According to DFT (PBEsol), an isolated Ta adatom on strained Ti(0001) (in-plane εxx = εyy = −1.5%) (remark: the program warned about an electronic state; functionals disagree on its spin) has a distance to the nearest Ti atom (at the easiest hop's saddle) of 2.33 Å, a height above the clean surface's outermost atom (at the easiest hop's saddle) of 1.71 Å and a magnitude of its Hirshfeld spin moment (at the easiest hop's saddle) of 0.47 μB.